First-principles data

According to TPSS, MgTi3N [Pm-3m] has a density of states within about 0.2 eV of the Fermi level of 0.635 states/eV per atom.
At the HSE06 hybrid DFT level, Ag3 Pt5 [Amm2, no. 38] (under biaxial strain of -0.5% in the (001) plane) shows a density of states within about 0.2 eV of the Fermi level of 0.569 states/eV per atom.
According to BLYP, Cu1 Mo2 Ti3 [P-3m1, no. 164] has a density of states within about 0.2 eV of the Fermi level of 0.993 states/eV per atom.
According to v2-sregTM, Pd3 S5 Se1 [R3, no. 146] (under biaxial strain of +2% in the (0001) plane) has a density of states within about 0.2 eV of the Fermi level of 0.325 states/eV per atom.